First-principles data

[HSE06] TaBO4 in I41/a: Young's modulus calculated with HSE06 = 424 GPa, HSE06 shear modulus G = 165 GPa, K0 = 330 GPa